{"formula": "cubic CdSe(110) on top of cubic GeTe(100)", "xc": "r²SCAN+rVV10", "work of separation per unit area [J/m2]": 0.47, "shortest film–substrate distance [Å]": 2.71, "interface dipole [eV]": 0.34}
{"formula": "β-Al0.75Ga1.25O3/β-Ga2O3 on β-Al0.5Ga1.5O3(010)", "xc": "a dielectric-dependent hybrid + SOC", "band offset CBM(β-Ga2O3) − CBM(β-Al0.75Ga1.25O3) [eV]": -0.786, "calculated band gap E_g of β-Al0.75Ga1.25O3 [eV]": 5.912, "calculated band gap E_g of β-Ga2O3 [eV]": 5.159}
{"formula": "hexagonal CdS(11-20)/tetragonal CuInS2(101) stack", "xc": "DFT-HSE06", "remark": "this method missed its lab check", "band offset VBM(CdS) − VBM(CuInS2) [eV]": -1.08, "band offset CBM(CdS) − CBM(CuInS2) [eV]": -0.08, "experimental value": "the interface of CdS with CuInS2: valence band offset 0.6 eV (in size, core-level XPS)"}
{"formula": "zircon-type HfSiO4(101) on top of fcc Cu(100)", "xc": "r²SCAN+rVV10", "remark": "this method missed its lab check", "clamped-ion relative permittivity of the film in the thickness direction": 3.77}
{"formula": "cubic RuAl(100) on top of monoclinic AlGa3N4(010) [wurtzite (11-20)]", "xc": "r²SCAN+rVV10", "shortest film–substrate distance [Å]": 1.98, "interface dipole [eV]": -0.02}
{"formula": "crystalline Hf3Cd on an Al2O3 substrate, with 4.5 interfacial O atoms per nm²", "xc": "DFT-r2SCAN", "remark": "a learned potential made the glass", "work function of the separated electrode [eV]": 3.906, "ideal work of separation with unrelaxed surfaces [J/m2]": 2.843}
{"formula": "Al in place of Si at the interface of PdSi(001) on Si(111)", "case": "1.3×10¹⁴ per cm²", "xc": "DFT-r2SCAN", "remark": "an idealized interface; this method failed its lab check", "energy on the substitutional site in the interior of Si relative to the main interface site [eV]": 2.00, "E(Si site, 6th atomic layer of Si) − E(main interface site) [eV]": 1.96, "energy for Si-site substitution in the third atomic layer of Si with respect to the main interfacial site [eV]": 1.72, "relative energy when substituting for Si in the first Si atomic layer (main interface site = 0) [eV]": 1.35, "E(Si site, 1st atomic layer of PdSi) − E(main interface site) [eV]": 0.42, "site energy w.r.t. the main interface site (substituting for Si, 4th PdSi atomic layer) [eV]": 0.00}
{"formula": "Y in place of Ti at the interface of C49-TiSi2(010) on Si(001)", "case": "1.69×10¹⁴ per cm²", "xc": "DFT-HSE06", "remark": "the contact is strongly strained; a lone dopant may differ; an idealized interface; the same calculation in r2SCAN failed its lab check", "segregation energy from bulk C49-TiSi2 [eV]": -1.60}
{"formula": "NiSi/Ga2AsSb(001)", "xc": "r²SCAN with HSE06 band edges", "remark": "this method failed a lab check: a barrier's change between two contacts on one III–V crystal; this method failed a lab check: a barrier's change between two nitrides or other such compounds on Si or Ge", "electron Schottky barrier [eV]": 0.13, "hole Schottky barrier [eV]": 0.28}
{"formula": "cubic YIr2(110) on top of monoclinic SrBi2O4(100)", "xc": "r²SCAN+rVV10", "shortest film–substrate distance [Å]": 2.07, "interface dipole [eV]": 1.30}
{"formula": "Hf0.7Nb0.3O2.15/WS2 monolayer", "xc": "dielectric-dependent PBE0", "remark": "a learned potential made the glass; this method failed its lab check", "calculated gate dielectric bandgap [eV]": 5.572}
{"formula": "corundum-structured Al2O3(01−12) covered by Cd(0001)", "xc": "r²SCAN+rVV10", "vertical distance across the interface [Å]": 2.67}